Computed values

substitutional S on Si site 1 (2 Ti and 4 Si neighbors) in the film of the amorphous Ti0.50Si0.50/Si contact (sample 6) by r2SCAN (VASP, relaxed) -> energy change on segregation from the bulk -1.24 eV, change in electron Schottky barrier height -0.0776 eV, dopant-induced volume change -1.45 Å^3
Se substituting for Ge in plane 1 at the interface of amorphous Ti0.33(Si,Ge)0.67 on Si0.5Ge0.5 (site 3, with 1 Ti, 2 Ge and 1 Si neighbors, sample 2) by HSE06 (VASP, unrelaxed) -> energy change on segregation from the bulk -1.73 eV, change in electron Schottky barrier height -0.756 eV
S_Ge in the amorphous layer of the a-Ti0.50(Si,Ge)0.50/Si0.5Ge0.5 contact (sample 13, site 1, neighbors: 5 Ti + 1 Ge) by r2SCAN (VASP, relaxed) -> energy change on segregation from the bulk -2.83 eV, change in electron Schottky barrier height 0.109 eV, dopant-induced volume change 1.08 Å^3
wide model 7 of the a-Ti0.50Si0.50/Si interface with Sn_Si in plane 3 (site 1, 4 Si in the first shell) by PET-MAD (a learned potential, unrelaxed) -> energy change on segregation from the bulk 0.273 eV
As for Si in the film (site 6, with 2 Ti, 2 Ge and 1 Si as neighbours) at a contact of amorphous Ti0.50(Si,Ge)0.50 on Si0.5Ge0.5, wide sample 6 by r2SCAN (VASP, relaxed) -> energy change on segregation from the bulk -1.29 eV, change in electron Schottky barrier height -0.016 eV, dopant-induced volume change 3.70 Å^3
In dopant occupying Si site 4 in plane 2 of an amorphous Hf0.50Si0.50 contact to Si (1 Hf and 4 Si nearest neighbors, sample 4) by r2SCAN (VASP, relaxed, k points: 4, spin orbit: False) -> energy change on segregation from the bulk -1.73 eV, change in electron Schottky barrier height 0.173 eV, dopant-induced volume change 9.54 Å^3
substitutional B on Ge site 11 (5 Ni and 2 Ge neighbors) in the film of the amorphous Ni0.50Ge0.50/Ge contact (sample 2) by HSE06 + SOC -> energy change on segregation from the bulk -0.405 eV, change in electron Schottky barrier height 0.0764 eV
substitutional As on Si site 1 (6 Ti and 2 Si neighbors) in the film of the amorphous Ti0.50Si0.50/Si contact (sample 11) by r2SCAN (VASP, unrelaxed) -> energy change on segregation from the bulk -0.455 eV, change in electron Schottky barrier height -0.0201 eV